Calculated properties

HSE06 hybrid DFT predicts that vanadium substituting for aluminum in α-Al2O3 has a zero phonon line (hole capture at charge -1) of 5.05 eV, a relaxation energy (hole capture at charge -1) of 1.11 eV, a mean phonon energy (hole capture at charge -1) of 93 meV, a lower bound on the Huang Rhys factor (hole capture at charge -1) of 11.9, a classical barrier to nonradiative capture (hole capture at charge -1) of 3.48 eV and an emission peak if radiative (hole capture at charge -1) of 3.94 eV.